First-principles data

compound	symmetry	case	functional	remark	dissociative chemisorption energy of CH4 with fragments on neighbouring sites at the RPBE level [eV]
ThAl2	Fd-3m	(111) surface	RPBE	on the Th side of (111), nearest to Al and Th	0.34
MgRhCu4	#65	(131) surface plane	RPBE	-	0.48
Zr3Co2RuSb3	I-4m2	(001) surface	RPBE	on (001), nearest to Ru	0.53